Calculated properties

| crystal | symmetry | theory | result |
|---|---|---|---|
| Cu2TiO4 | Imma | r2SCAN+U | mean atomic volume 10.5 A^3/atom |
| monoclinic Ti₂B₂O₇ | C2/m | DFT-r2SCAN | formation energy per atom -2.88 eV per atom |